DFT results

Compound	Case	Method	Remark	Result
rearranged form of bare monoclinic HfO2(001), then modified (O replaced by S: 11.4 per nm²)	recoil ejection of Hf from the surface, kick along the outward normal to the Hf atom, which has 2 Hf-O and 5 Hf-S bonds to the surface and lies 1.36 Å below the highest atom, 1.06 nm² cell at 0 K	HSE06 on r2SCAN geometries	not checked against measurements	frozen-atom removal energy (to take neutral Hf far away with every atom frozen) 18.00 eV
initially bare Al(110), then modified (added F: 8.9 per nm²)	recoil ejection of AlF from the surface, kick along the outward normal to the group AlF as a whole, which has 4 Al-F and 1 Al-Al bonds to the surface and whose Al lies 1.43 Å below the highest atom, 0.90 nm² cell at 0 K	RPBE on r2SCAN geometries	the same calculation in r2SCAN missed its lab check on differences between elements' cohesive energies	frozen-atom removal energy (to take neutral AlF far away with every atom frozen) 6.74 eV
Si(111) with one H on every top Si atom and 5.2 per nm² of further H added	recoil ejection of H from the surface, kick along the outward normal to the H atom, which has 1 H-Si bond to the surface and is outermost, 1.15 nm² cell at 0 K	r2SCAN+rVV10 on r2SCAN geometries	the same calculation in r2SCAN missed its lab check on differences between elements' cohesive energies	frozen-atom removal energy (to take neutral H far away with every atom frozen) 3.83 eV